Computed values

Within r2SCAN+rVV10, UMgBa3S6 in R-3c is found to have a root mean square atomic displacement (Ba, ∥ c, 298 K) of 0.096 angstrom, an rms vibrational amplitude of barium in a direction perpendicular to c at 298 K of 0.094 angstrom, a root mean square atomic displacement (Mg, ∥ c, 298 K) of 0.085 angstrom, an rms vibrational amplitude of magnesium in a direction perpendicular to c at 298 K of 0.102 angstrom, a root mean square atomic displacement (U, ∥ c, 298 K) of 0.071 angstrom and an rms vibrational amplitude of uranium in a direction perpendicular to c at 298 K of 0.083 angstrom.